Formula  Space group  Method  Result
NbNi3Se5  No. 11  r2SCAN+rVV10  density 6.68 g/cm³; energy above competing phases 57 meV/atom; cohesive energy 4.42 eV/atom; states at Fermi level 0.56 per eV per atom
VSe (vanadium monoselenide)  No. 166  r2SCAN+rVV10  density 5.80 g/cm³; energy above competing phases 119 meV/atom; cohesive energy 4.76 eV/atom